The reaction imidazole → N2C3H3* + H* (by N-H scission, opening one of the surface's Si-O bonds) on amorphous SiO2 with 4.1 OH per nm² (1.45 nm² cell) was studied in ωB97M-V//r2SCAN+rVV10 (remark: not checked against measurements; one patch of a glass that a learned potential made; the slab has a lower form), where its adsorbed-product state energy with respect to the isolated reactants equals -0.17 eV.
Within optB88-vdW//r2SCAN+rVV10, the reaction HfCp(NMe2)3 → C11H22HfN3* + H* (by C-H scission; HfCp(NMe2)3 = (cyclopentadienyl)tris(dimethylamido)hafnium) at a full inhibitor layer of aniline (bound by aniline → C6H6N* + ½ H2; 2.0 per nm²), less one molecule per cell, on bare W(110) surface (cell footprint 1.48 nm²) (remark: not checked against measurements) is found to have an adsorbed-product state energy with respect to the isolated reactants of -3.23 eV.
CH3* dissociation to CH2* + H* at the (110) surface of molybdenum was studied in RPBE//rev-vdW-DF2 (remark: not checked against measurements), where its ΔE of reaction with adsorbates at infinite separation equals -0.20 eV.
Within optB88-vdW//r2SCAN+rVV10, the reaction O-H* + Ru(EtCp)2 → O-Ru(EtCp)* + EtCpH (Ru(EtCp)2 = bis(ethylcyclopentadienyl)ruthenium) at a full inhibitor layer of butylphosphonic acid (bound by BuPO3H2 + OH* → PC4H10O3* + H2O; 3.3 per nm²), less one molecule per cell, on non-crystalline HfO2 with 6.7 surface OH groups per square nanometer (cell footprint 1.19 nm²) (remark: not checked against measurements; one patch of a glass that a learned potential made) is found to have an adsorbed-product state energy with respect to the isolated reactants of 0.21 eV and a reaction energy to the fully separated products, referenced to the separated reactants of 0.99 eV.
Within RPBE//rev-vdW-DF2, RhI3(ads) → RhI2(ads) + I(ads) on Si-terminated RhSi(011) (MnP type, axes b < a < c) (remark: this method puts whole depositions too far uphill) is found to have a ΔE of reaction with adsorbates at infinite separation of -0.19 eV.
Within RPBE//rev-vdW-DF2, the surface reaction Pt(CH2CHCH2)(CH2CCH2)_ads → Pt(CH2CHCH2)_ads + CH2CCH2_ads over Pt(111) (remark: this method puts whole depositions too far uphill) is found to have a ΔE of reaction with adsorbates at infinite separation of -0.07 eV.
The reaction Ge2H6(g) → Ge2H5* + H* (dissociative adsorption) at two bonded surface atoms (bare Si and bare Si) on otherwise H-covered Si(110) (1.25 nm² cell) was studied in RPBE//r2SCAN+rVV10 (remark: not checked against measurements; other bonds change too; the product isn't quite the equation's), where its product energy referenced to the separated reactants equals -0.64 eV.
the reaction AlHF2* → AlHF* + F* on Al/Co-terminated CoAl(110) was studied in optB88-vdW//rev-vdW-DF2 (remark: this method puts whole depositions too far uphill), where its ΔE of reaction with adsorbates at infinite separation equals 0.69 eV.
the surface reaction CH3C(O)CHC(O)O_ads → CH3C(CH)O_ads + CO2_ads over Cu(111) was studied in rev-vdW-DF2 (remark: not checked against measurements), where its ΔE of reaction with adsorbates at infinite separation equals 0.18 eV.
the reaction Ru(CH2CHCH2)2(cod)* → Ru(CH2CHCH2)2* + cod* on Ru(0001) (cod: 1,5-cyclooctadiene) was studied in rev-vdW-DF2 (remark: this method puts whole depositions too far uphill), where its ΔE of reaction with adsorbates at infinite separation equals -2.53 eV.
the reaction B2* → 2 B* on Si-terminated NiSi2(111) was studied in r2SCAN+rVV10//rev-vdW-DF2 (remark: not checked against measurements), where its ΔE of reaction with adsorbates at infinite separation equals 1.49 eV.
the reaction Ru(CH2C(CH)CH2)(CO)3* → Ru(CO)3* + CH2C(CH)CH2* on Al-terminated RuAl(100) was studied in rev-vdW-DF2 (remark: this method puts whole depositions too far uphill), where its ΔE of reaction with adsorbates at infinite separation equals -0.75 eV.